{"formula": "Ni4SbAs3", "sg": "P21/m", "xc": "r²SCAN", "formation energy [eV/atom]": -0.3}
{"formula": "BaGe2NbN5", "sg": "#186", "xc": "r²SCAN", "formation energy [eV/atom]": -0.7}
{"formula": "Re3AuSe4 (213)", "sg": "#2", "xc": "r2SCAN+rVV10", "surface energy [J/m2]": 0.6}
{"formula": "WMg3O6", "sg": "#148", "case": "non-spin-polarized", "xc": "r²SCAN", "bulk modulus [GPa]": 149}